Simulation summary

| Crystal | Space group | Case | Method | Result |
|---|---|---|---|---|
| SrPb2SnTe4 | No. 123 | +0.75% shear strain between [110] and [001] | HSE06 | computed direct band gap 1.225 eV; reciprocal of the direction-averaged inverse hole effective mass 0.177 m0 |
| HfSi2O6 | No. 5 | on the lattice of TiSi2O6 | PBE0 | computed direct band gap 8.013 eV |
| GaAl2BN4 | No. 44 | - | PBEsol | computed direct band gap 2.669 eV |
| K4NaLiB2P4 | No. 8 | at 3 GPa | r²SCANh | computed direct band gap 2.826 eV; median optical transition energy E_med 5.415 eV |